First-principles data

Task: estimate the binary-encounter-Bethe (BEB) theory on G0W0 levels//ωB97X-D3(BJ) result for gaseous NbCl5(OMe2) (name: pentachloro(dimethyl ether)niobium) (remark: not checked against measurements).
Answer: total electron-impact ionization cross section at 100 eV 28.8 Å², total electron-impact ionization cross section at 200 eV 22.5 Å², total electron-impact ionization cross section at 500 eV 13.0 Å² and total electron-impact ionization cross section at 1000 eV 7.85 Å²

Q: What does r²SCAN give for Mg on In's site next to P on In's site in zinc-blende InP [F-43m] (charge -1, C1 symmetry, local vibrational mode: the 3rd highest of 14 found about its light atoms) (remark: further local modes may be missing)?
A: The share of the mode's kinetic energy (on the defect's Mg) is 0.43, the share of the mode's kinetic energy (on a P 2.51 Å from the defect's Mg, the higher in share of 2 such) is 0.27, the share of the mode's kinetic energy (on a P 2.51 Å from the defect's Mg, the lower in share of 2 such) is 0.19 and the angle of the motion from a ⟨110⟩ direction (for the defect's Mg) is 4 degrees.

Task: estimate the PBEsol result for zirconium atoms randomly occupying ruthenium lattice sites in Ru [P63/mmc, #194] (6.2 for every 100 atomic sites of the perfect crystal).
Answer: density 12.2 g/cm³ and volume change from the perfect crystal with as many sites (uncertain by 0.5 points or more) 3.2 %

Task: estimate the DD-PBE0 on HSE06 geometries result for the Sr_Zr-Ta_Zr associate in baddeleyite (ZrO2) (charge 0, spin 1/2, about C1 symmetry, nucleus: Sr with 7 O at 2.33 to 2.47 Å, part of the defect, 2.38 Å from the atom with the most spin) (remark: this charge is never the stable one; the sign means little, as η is near 1).
Answer: quadrupole coupling eQVzz/h of ⁸⁷Sr 64.2 MHz

Task: estimate the PBEsol result for the band of the Ga-H stretch of GaH bonded to three N (2 modes per cell) at the reacting site before the step H* + H* → H2(g) (at two neighbouring top atoms (Ga-H and Ga-H); with H on three top atoms in four) on H-covered Al0.25Ga0.75N(0001) (1.0 nm² supercell) (remark: not checked against measurements; rough, from few k-points).
Answer: infrared intensity (per cell, summed over both in-plane directions) 1.2 km/mol

Task: estimate the r²SCAN+rVV10 result for the band of the O-H stretch of weakly hydrogen-bonded OH bonded to Ga (one mode per cell) at the reacting site before the step O-H* + SiMe3(NMe2) → O-SiMe3* + HNMe2 on a-InGaZnO4 surface at a coverage of 6.9 OH/nm² (1.2 nm² supercell) (remark: such values missed their lab check in r2SCAN+rVV10; one small patch, and a learned potential made the glass; rough for a hydrogen-bonded group).
Answer: anharmonic wavenumber (Morse estimate) 3491 cm-1

Task: estimate the transition-state theory with Eckart tunneling on CCSD(T)//ωB97X-D3(BJ) result for the gas-phase protolysis SiI3CH3 + HI → SiI4 + CH4 (remark: the same calculation in ωB97M-V missed its lab check on rates; its basis overbinds saddles with such heavy atoms, so the barrier is probably too low).
Answer: log10 of the rate constant in cm³ molecule⁻¹ s⁻¹ (100 °C, high-pressure limit) -44.9, log10 of the rate constant in cm³ molecule⁻¹ s⁻¹ (200 °C, high-pressure limit) -38.3, log10 of the rate constant in cm³ molecule⁻¹ s⁻¹ (300 °C, high-pressure limit) -34.0 and log10 of the rate constant in cm³ molecule⁻¹ s⁻¹ (400 °C, high-pressure limit) -31.0

Task: estimate the HSE06 result for the Be_Al-Ge_Al associate in AlN (charge-state-specific ground-state geometry) (remark: not checked against measurements).
Answer: change in formation energy at a hydrostatic volume change of -1.5% (charge 0) -83 meV, change in formation energy at a hydrostatic volume change of +1.5% (charge 0) 78 meV, change in formation energy at -2% biaxial strain in the (001) plane (charge 0) -189 meV, change in formation energy at +2% biaxial strain in the (001) plane (charge 0) 158 meV, change in formation energy at -1% strain under uniaxial stress along [100] in the most favourable orientation (charge 0) -35 meV and change in formation energy at +1% strain under uniaxial stress along [100] in the most favourable orientation (charge 0) 28 meV

Task: estimate the r²SCAN result for the Be_Ga-F_i associate in GaN (charge -1, Cs symmetry, local vibrational mode: the 3rd highest of 7, mostly of atoms other than the defect's F and Be) (remark: may lie within the host's longitudinal optical band).
Answer: harmonic wavenumber 757 cm-1

Q: What does G0W0@ωB97X-D3(BJ)//ωB97X-D3(BJ) give for gaseous Cr(C2Me2)(CO)4 (name: (2-butyne)tetracarbonylchromium) (remark: not checked against measurements)?
A: The binding energy of occupied level 7 (counted from the highest, with levels of like energy grouped) is 13.8 eV, the binding energy of occupied level 8 (counted from the highest, with levels of like energy grouped) is 14.2 eV, the binding energy of occupied level 9 (counted from the highest, with levels of like energy grouped) is 14.7 eV, the binding energy of occupied level 10 (counted from the highest, with levels of like energy grouped) is 14.8 eV, the binding energy of occupied level 11 (counted from the highest, with levels of like energy grouped) is 15.0 eV and the binding energy of occupied level 12 (counted from the highest, with levels of like energy grouped) is 15.1 eV.

Q: What does r²SCAN give for C at a vacancy trap on the Ti sublattice of RuTi [Pm-3m, #221] (remark: not checked against measurements)?
A: The log10 of the vacancies per host atom needed to trap half of the C (100 °C) is -6.5, the log10 of the vacancies per host atom needed to trap half of the C (400 °C) is -4.1 and the log10 of the vacancies per host atom needed to trap half of the C (800 °C) is -2.9.

Task: estimate the r²SCAN result for zinc blende AlN with P on 2.08% of the anion sites (stress-free, Al48PN47 cell) (remark: not checked against measurements).
Answer: energy relative to the wurtzite phase 45.3 meV per formula unit